## amorphous SiO2 with 4.1 OH per nm², reaction C4H10O3P* + H* → C4H10 + HO3P* at a full inhibitor layer of butylphosphonic acid (bound by BuPO3H2 + OH* → PC4H10O3* + H2O; 3.4 per nm²), 1.45 nm² cell
transition-state theory on HSE06-D3(BJ)//r2SCAN+rVV10 results
remark: r2SCAN+rVV10 missed its lab check on layers' densities and losses; one patch of a glass that a learned potential made; other bonds change too; the loss may only thin the layer; the slab has a lower form; with estimated vibrations
log10 of the net turnover frequency in s⁻¹ at 150 °C, neglecting competing reactions: -28.4
log10 of the net turnover frequency in s⁻¹ at 250 °C, neglecting competing reactions: -20.5
log10 of the net turnover frequency in s⁻¹ at 350 °C, neglecting competing reactions: -15.2
log10 of the net turnover frequency in s⁻¹ at 450 °C, neglecting competing reactions: -11.3